Computed values

Calculations on an O atom (bonded to 1 Ga and 2 Zn; 3.07 Å from the defect) at an O vacancy holding one H (charge +1; as H on metal; the missing O was bonded to 2 Ga and 2 Zn; nearest metals Ga at 1.8 Å, Zn at 2.0 Å, Ga at 2.5 Å, Zn at 2.7 Å and Zn at 2.9 Å) in Ga-Zn-O in the amorphous phase (Ga:Zn at. ratio 1:1) with r²SCAN (remark: not checked against measurements; a learned potential made the glass; without the cell's charged background, about 0.2 eV higher per unit of positive charge; with the core hole its sign may differ) yield an initial-state O 1s binding-energy shift (relative to its element's mean in the defect-free film) of -0.34 eV and an initial-state O 1s binding-energy shift (relative to the same atom without the defect) of 0.07 eV.

Calculations on the first transition state in the aqueous cleavage of the P-O bond of [PH(O)2-OPH(O)2]²⁻ by water (3 further explicit waters, in pure water, associative path; at this point: P-O forms and 2 H transfers) with B3LYP-D4/C-PCM (remark: continuum solvation is poor at so high a charge) yield a P-O distance (bond to the leaving group) of 1.686 Å, a magnitude of the imaginary frequency of 200 cm-1, a P-O distance (forming bond) of 2.193 Å and an angle between the forming bond and the bond to the leaving group of 166 degrees.

Calculations on the elementary step cyclo[C(CH$_2$CH$_3$)(SiH)CHCHCHCH]* → cyclo[C(CH$_2$CH$_3$)(Si)CHCHCHCH]* + H* on the Ni/Si-terminated NiSi(111) surface with optB88-vdW//rev-vdW-DF2 (remark: the same calculation in rev-vdW-DF2 missed its lab check; the surface itself rearranges) yield an activation barrier from the adsorbed reactant of 0.64 eV.

Calculations on a Zn atom (with a share of the trapped electrons; neighbours O at 2.01 and 2.02 Å; nearest metal In at 2.87 Å; 1.52 Å from the defect) at an O vacancy (charge 0; the missing O was bonded to 2 In, 1 Ga and 1 Zn; nearest metals Zn at 1.5 Å, In at 1.9 Å, Ga at 2.5 Å, In at 2.6 Å and Zn at 3.1 Å) in a-InGaZnO (In:Ga:Zn = 2:1:2) with r²SCAN ΔSCF (remark: not checked against measurements; a learned potential made the glass) yield a core-level Zn 2p binding-energy shift (relative to its element's mean in the defect-free film) of 0.34 eV.

Calculations on the point defect Os$_{C}$ in carbon (Fd-3m, cubic) (net spin 0 μB at charge 0 and 1 μB at charge -1) with HSE (remark: such barriers missed their lab check, and real ones can be far lower) yield a classical capture barrier from the configuration-coordinate curves (electron capture at charge 0) of 0.00 eV and a Marcus capture barrier (electron capture at charge 0) of 0.00 eV.

With rev-vdW-DF2, we obtain for NbF$_5$(g) + 13/4 Si$_3$H$_8$(g) → NbSi$_2$(s) + 5/4 SiF$_4$(g) + 13/2 SiH$_4$(g) (remark: this method missed its lab check, putting depositions too far uphill) an electronic reaction energy of -4.28 eV, a reaction free energy with each gas at 1 bar (200 °C) of -5.60 eV, a reaction free energy with each gas at 1 bar (300 °C) of -5.84 eV and a reaction free energy with each gas at 1 bar (400 °C) of -6.07 eV.

Calculations on the initial uptake of (cyclopentadienyl)tris(dimethylamido)hafnium after the inhibitor methanethiol (100 Pa; a layer with a one-molecule gap in each cell wherever it stays) on clean Cu(111) compared with amorphous HfO$_2$ with an OH density of 6.7 nm⁻² (precursor at 10 Pa) with transition-state theory on rev-vdW-DF2//r²SCAN+rVV10 (no better than guessing on published processes) (remark: this method missed its lab check on sticking probabilities; first steps on ideal surfaces, not a film's selectivity; one patch of a glass that a learned potential made; this approach missed its lab check on selectivity; uptake on HfO2 may be too low) yield a log10 of the uptake rate on Cu(111) over that on HfO2 (150 °C) of -5.3.

Calculations on an Al atom (bonded to C and 2 Cl) of gaseous dichloro(methyl)aluminium (AlMeCl2) (isolated molecule) with r²SCAN ΔSCF on r²SCAN+rVV10 geometries (remark: its lab check passed, but lacked some of these elements; its calibration, in a metal, may not carry over) yield a core-level Al 2p3/2 binding energy (from the vacuum level, calibrated to one measured line) of 81.54 eV.

Calculations on the reaction MoO2Cl2 → MoO2Cl* + Cl* at a full inhibitor layer of hexamethyldisilazane (bound by SiMe3(NHSiMe3) → SiC3H10N* + SiC3H9*; 1.3 per nm²) on clean Mo(110) surface (1.54 nm² cell) with optB88-vdW//r²SCAN+rVV10 (remark: not checked against measurements; an unconfirmed saddle; the inhibitors move aside, over an unknown barrier) yield a transition-state energy (relative to the separated reactants) of -3.42 eV.

With optB88-vdW//rev-vdW-DF2, we obtain for SiCl$_3$* on ScSi(010) (Sc/Si termination, cell with c < a < b) (remark: the same calculation in rev-vdW-DF2 missed its lab check; the program warned about an electronic state; some starts fell apart, so it may be short-lived) a formation energy (against HCl(g), SiH4(g) and H2(g)) of -4.90 eV.

With rev-vdW-DF2, we obtain for C-precovered Rh(111) (4.0 C per nm²) with adsorbed CCHC (1.01 nm² cell) (remark: the layer rearranges into a higher form than its reference, and a lower one may exist) a shortest bond from adsorbate C to surface Rh of 1.94 Å, a C-C bond length within the adsorbate of 1.44 Å and a C-H bond length within the adsorbate of 1.09 Å.

Calculations on a Zn atom (with a share of the trapped electrons; neighbours O at 1.97 and 2.07 Å; H at 1.93 Å; nearest metal In at 2.64 Å; 1.93 Å from the defect) at an O vacancy holding one H (charge -1; as H on metal; the missing O was bonded to 1 Ga and 2 Zn; nearest metals Ga at 1.8 Å, Zn at 2.1 Å, Zn at 2.6 Å, In at 2.9 Å and Ga at 3.1 Å) in amorphous InGaZnO4 of low density (5.53 g/cm³) with HSE06 on r²SCAN geometries (remark: such values missed their lab check; a learned potential made the glass; the structure isn't a minimum in HSE06; it may ionize in a larger cell; metals trap two of the electrons, and in HSE06 such forms are almost never as stable as charge +1; includes a lasting rearrangement of the glass) yield a quadrupole coupling C_Q of ⁶⁷Zn of 28.0 MHz and a field-gradient asymmetry η of 0.52.

With rev-vdW-DF2, we obtain for CHC_ads on tungsten (110) a net Bader charge on the adsorbate of -1.44 e, a work function change on adsorption (one adsorbate per 1.14 nm²) of -0.12 eV and a highest harmonic wavenumber of the adsorbate of 2948 cm-1.

Calculations on free-standing defect-free h-BN monolayer with one Co adatom, at 6% biaxial tensile strain with rev-vdW-DF2 on r²SCAN+rVV10 geometries (remark: not checked against measurements; assumes that the spin changes freely) yield a barrier to pass through the sheet from where it lands of 1.70 eV.

Calculations on the (H$_{i}$ + O$_{As}$) complex in aluminum arsenide (in its lowest form at each charge) with HSE (remark: not checked against measurements) yield a relaxation volume (charge 0) of -22.0 Å³, a slope of the formation energy with tensile biaxial strain in the (001) plane (charge 0, minimum over orientations) of 69 meV/%, a slope of the formation energy with tensile biaxial strain in the (001) plane (charge 0, maximum over orientations) of 188 meV/%, a slope of the formation energy with tensile strain under uniaxial stress along [110] (charge 0, minimum over orientations) of -26 meV/% and a slope of the formation energy with tensile strain under uniaxial stress along [110] (charge 0, maximum over orientations) of 109 meV/%.

Calculations on the band of the symmetric C-H stretch of CH2 bonded to two C (mixed with the symmetric C-H stretch of CH3 bonded to O; one mode per cell) at the reacting site after the step O-H* + Si(nPr)(OMe)3 → O-Si(nPr)(OMe)2* + MeOH on a-SiO$_2$ (4.1 OH/nm²) (1.5 nm² cell) with r²SCAN+rVV10 (remark: not checked against measurements; one small patch, and a learned potential made the glass; the product may have lower forms) yield an infrared intensity (per cell, field normal to the surface) of 5.9 km/mol.

With r²SCAN ΔSCF on r²SCAN+rVV10 geometries, we obtain for a surface Hf atom (bonded to 6 O, and to O of the adsorbate; 1.0 Å below the adsorbate-free surface's top heavy atom; one of 2 alike) beside intact adsorbed acetylacetone (enol) on bare monoclinic-phase HfO$_2$ (-111) substrate (coverage 0.76 per nm²) (remark: its lab check passed, but had no case like this; its calibration, in a metal, may not carry over; at best metastable, as a reacted form is lower; less sure for a transition metal in a compound) a core-level Hf 4f7/2 binding energy (from the vacuum level of the adsorbate-free surface, calibrated to one measured line) of 21.63 eV.

With harmonic transition-state theory on optB88-vdW//rev-vdW-DF2, we obtain for MoO$_2$Br$_2$* → MoO$_2$Br* + Br* on O-precovered, Si-terminated tetragonal MoSi$_2$(112) (12.1 O/nm²) (1.24 nm² cell) (remark: the same calculation in rev-vdW-DF2 missed its lab check on clean surfaces' barriers; the surface itself rearranges; the layer has a lower arrangement that the search missed; the layer rearranges into a higher form than its reference, and a lower one may exist; may include a further rebuilding of the surface) a log10 of the backward rate constant in s⁻¹ (300 °C, per site at unit coverages) of -7.2.

Calculations on the gas-phase reaction Hf(NMe2)2(OiPr)2 → Hf(NMe2)2(OiPr) + OiPr with a collision-limit estimate on r²SCAN-D4//PBE0-D3(BJ) (remark: not checked against measurements) yield a log10 of an upper bound on the high-pressure rate constant in s⁻¹ (200 °C) of -33.7, a log10 of an upper bound on the high-pressure rate constant in s⁻¹ (300 °C) of -24.4 and a log10 of an upper bound on the high-pressure rate constant in s⁻¹ (400 °C) of -17.8.

Calculations on the gas-phase dissociative electron attachment e⁻ + CuCp(C2H4) → Cu(C2H4) + Cp⁻ with B2GP-PLYP-D3(BJ)//ωB97X-D3(BJ) (remark: not checked against measurements) yield a thermochemical threshold energy at 0 K of 2.19 eV.

With r²SCAN, we obtain for an O atom (bonded to 3 Ga at 1.85 to 1.90 Å) in amorphous Ga-Zn oxide (Ga:Zn = 5:1) (defect-free, quenched sample 1) (remark: such values missed their lab check; a learned potential made the glass) a quadrupole coupling C_Q of ¹⁷O of 6.33 MHz and a field-gradient asymmetry η of 0.26.

Calculations on the reaction SiFI2* → SiI2* + F* on Si-terminated PtSi(011) (axes b < a < c) with optB88-vdW//rev-vdW-DF2 (remark: not checked against measurements) yield a reaction energy (each species adsorbed separately) of -0.39 eV.

Calculations on F$_{i}$ diffusion in C-type scandia (path: the lowest for long-range travel, charge -1) with r²SCAN (remark: not checked against measurements) yield a migration barrier of 2.08 eV, a migration volume (positive if pressure raises the barrier) of 1.2 Å³, a slope of the migration barrier with tensile biaxial strain in the (001) plane (minimum over orientations) of -67 meV/%, a slope of the migration barrier with tensile biaxial strain in the (001) plane (maximum over orientations) of 74 meV/%, a slope of the migration barrier with tensile strain under uniaxial stress along [110] (minimum over orientations) of -25 meV/% and a slope of the migration barrier with tensile strain under uniaxial stress along [110] (maximum over orientations) of 31 meV/%.

Calculations on a C atom (in a molecule with no bond to the surface; bonded to 3 H and C) of intact adsorbed acetic acid on α-Al$_2$O$_3$ (0001) (hydroxylated, bridging OH: 15.3 nm⁻²) (coverage 0.73 per nm²) with r²SCAN ΔSCF on r²SCAN+rVV10 geometries (remark: not checked against measurements) yield a core-level C 1s binding-energy shift (relative to C bonded to 3 H and C in gaseous AcOH) of -1.17 eV, an initial-state part of the C 1s shift (relative to C bonded to 3 H and C in gaseous AcOH) of -0.40 eV and a final-state (screening) part of the C 1s shift (relative to C bonded to 3 H and C in gaseous AcOH) of -0.77 eV.